* Pt1 Te1 (R-3m, no. 166), orbitals: Pt Te: r²SCAN+rVV10 ratio of Pt s PDOS to total DOS at EF (freestanding layer) 2 %, Pt d-orbital character of the states at EF in the freestanding monolayer 27 %, ratio of Te s PDOS to total DOS at EF (freestanding layer) 1 %, Te p-orbital character of the states at EF in the freestanding monolayer 65 %